Simulation summary

Crystal	System	Functional	Remark	Result
O-site vacancy in an amorphous InGaZnO4 model cooled at 270 K/ps	structure 2, 168 atoms per cell	r2SCAN	a learned potential made the glass; not checked against measurements; corrected for the glass's own relaxation	long-range migration barrier from the deepest site (charge +2) 1.45 eV
interstitial H in amorphous Ga2O3	180-atom sample no. 3	HSE06	a learned potential made the glass; the activation energy is too high, to judge by measurements	long-range migration barrier from the deepest site (charge +1) 1.33 eV
hydrogen interstitial (H_i) in amorphous In-Ga oxide with In:Ga = 1:2	structure 8, 180 atoms per cell	DD-PBE0	a learned potential made the glass; the activation energy is too high, to judge by measurements	long-range migration barrier from the deepest site (charge +1) 1.82 eV
hydrogen interstitial (H_i) in a-In-Ga-Zn-O with In:Ga:Zn = 1:4:1	structure 7, 174 atoms per cell	HSE06 (relaxed in HSE06)	a learned potential made the glass; the activation energy is too high, to judge by measurements	long-range migration barrier from the deepest site (charge +1) 1.30 eV
hydrogen interstitial (H_i) in a-In-Ga-Zn-O with In:Ga:Zn = 5:1:3	structure 3, 168 atoms per cell	HISS	a learned potential made the glass; the activation energy is too high, to judge by measurements	long-range migration barrier from the deepest site (charge +1) 1.54 eV
hydrogen interstitial (H_i) in amorphous In-Zn oxide with In:Zn = 1:1	structure 6, 162 atoms per cell	DD-PBE0	a learned potential made the glass; the activation energy is too high, to judge by measurements; the highest saddle's energy is only estimated	long-range migration barrier from the deepest site (charge +1) 1.16 eV
hydrogen interstitial (H_i) in amorphous In-Ga oxide with In:Ga = 2:1	structure 8, 180 atoms per cell	DD-PBE0	a learned potential made the glass; the activation energy is too high, to judge by measurements	long-range migration barrier from the deepest site (charge +1) 1.47 eV
oxygen vacancy in amorphous indium–gallium–zinc oxide (In:Ga:Zn atomic ratio 1:1:2)	structure 6, 162 atoms per cell	HISS	a learned potential made the glass; not checked against measurements	long-range migration barrier from the deepest site (charge +2) 1.37 eV